DFT results

Ca2AgAu3Ga4 (P-4m2); r²SCAN; calculated band gap in the presence of spin-orbit coupling: 0.00 eV
Sn₂Pt₇YP₂ (I4/mmm, #139); r²SCAN; calculated band gap in the presence of spin-orbit coupling: 0.00 eV
Pt₃LaP (I4mm, #107); HSE; calculated band gap in the presence of spin-orbit coupling: 0.00 eV; vs experiment: Pt3LaP (antiperovskite-based tetragonal, P4/nmm): band gap 0 eV (a metal, no gap)
Sn₄Pt₄Sc₃ (Immm, #71); r²SCAN; calculated band gap in the presence of spin-orbit coupling: 0.00 eV